Calculated properties

DFT (r2SCAN) gives Pd2PtSc4Zn (space group R-3m) a K0 of 116 GPa.
DFT (r2SCAN) predicts that AgAu2In3Y3 (space group P-62m) has a K0 of 88 GPa.